First-principles data

Calculations on a surface Mo atom (bonded to 10 Mo, and to C of the adsorbate; level with the adsorbate-free surface's top heavy atom; one of 3 alike) beside the adsorbed product of the step ZnEt* → Zn* + Et* (earlier: ZnEt2 dissociates at its bond to Et) on adsorbate-free Mo(110) (0.89 nm⁻² coverage) with r2SCAN on r2SCAN+rVV10 geometries (remark: the product may have lower forms) yield a Mo Bader charge (ground state) of 0.11 e, a Bader charge of Mo with the core hole (hole charge included) of -0.32 e and a CLS_max − CLS_min for Mo 3d5/2 over like atoms (initial state) of 0.09 eV.